Computed values

## Ga₂Te₂S in No. 44
r2SCAN+rVV10 results
G-modulus: 20.3 GPa
Young's modulus: 49.8 GPa
Poisson's ratio: 0.23
calculated density: 5.01 g/cc
bulk modulus (K): 28.7 GPa
AU: 1.4

## Hf₂FeSi₂ in No. 127
r²SCAN results
magnitude of the spin contribution to the iron magnetic moment in the presence of SOC: 2.32 μ_B

## C14H13N3O in P21
r2SCAN+rVV10 results
dNN(C–H): 1.08 Å
dNN(N–N): 1.33 Å
dNN(C–N): 1.35 Å
dNN(C–O): 1.35 Å
dNN(C–C): 1.38 Å

## RhPdZn4 in C2/m
r²SCAN results
incompressibility: 147 GPa

## FeNiRhGa in F-43m
r²SCAN results
unscreened Drude plasma energy: 5.66 eV
lowest plasmon excitation energy: 14.90 eV
absorptance averaged over the solar spectrum in the opaque limit: 42 %
T_vis of a 10 nm film: 20 %
average imaginary part of the interband relative permittivity (800–2500 nm): 14

## C₁₈H₂₄CdN₁₀O₆ in No. 2
r2SCAN+rVV10 results
EFG tensor eigenvalue Vzz for Cd: 10.5 ×10²¹ V/m²
η of the EFG at Cd: 0.48

## Ba₂UBe₂P₄ in No. 12
HSE results
theoretical band-gap energy: 0.00 eV

## CrNbS₄ in No. 10
HSE results
theoretical band-gap energy: 0.00 eV